Simulation summary

AlSeBr [Pca21]; r2SCAN+rVV10; magnetic moment per atom: 0.00 μB per atom
SnZr<sub>2</sub>Sb<sub>3</sub> [No. 115]; PBEsol; volume: 23.4 Å^3/atom
LuCuS2 [Pnma]; Boltzmann equation in r2SCAN; Tr(κ<sub>L</sub>)/3 at 300 K from DFT (r2SCAN) and the Boltzmann transport equation: 2.03 W m⁻¹ K⁻¹
AlGeTe [No. 166]; r2SCAN+rVV10; computed E<sub>g</sub> (freestanding monolayer): 1.43 eV
Hf<sub>3</sub>GeO<sub>8</sub> [No. 13]; r2SCAN; ε(0): 28.8
Ru<sub>3</sub>ULa<sub>2</sub> [No. 194]; PBEsol, from the Fermi surface; average Drude plasma frequency: 1.89 eV
In<sub>2</sub>TaTi<sub>3</sub>C<sub>2</sub> [No. 156]; isotropic Eliashberg theory in PBEsol; isotropic Eliashberg T<sub>c</sub>: 0.0 K
NaCON [No. 167]; PBE0; magnetic moment per atom: 0.00 μB per atom
Ba<sub>3</sub>O<sub>4</sub> [No. 139]; r2SCAN; magnetic moment per atom: 0.00 μB per atom
Na2TiBr6 [P-31m]; r2SCAN+rVV10; volume: 27.8 Å^3/atom
Na2HgSiTe4 [I-42m]; HSE06; computed minimum direct band gap: 0.87 eV
CsRuIrAs2 [I-4m2]; r2SCAN; volume: 24.4 Å^3/atom